DFT results

NbMoWCrN2 [P4mm] / LDA / magnetic moment: 0.25 μB/atom